Within optB88-vdW//r2SCAN+rVV10, isopropanol adsorbed on amorphous SiO2 with 4.1 OH/nm² (1.45 nm² periodic slab model) (remark: not checked against measurements; one patch of a glass that a learned potential made; the slab has a lower form) is found to have a molecular E_ads, negative for exothermic adsorption of -1.22 eV.
An O atom (bonded to 1 In and 3 Zn at 1.96 to 2.15 Å) in low-density amorphous InGaZnO4 (4.75 g/cm³) (no defects, quench #6) was studied in LAK on r2SCAN geometries (remark: such values missed their lab check; a learned potential made the glass), where its electric quadrupole coupling constant C_Q of the O-17 nucleus equals -1.62 MHz.